formula	space group	case	functional	remark	Eg at the highest stress reached with r2SCAN [eV]
MgO	Fm-3m	in shear on (111) along [1-10], other stresses relaxed	r2SCAN meta-GGA	past the first instability in r2SCAN; on a coarse k-mesh that may miss the band edges	4.31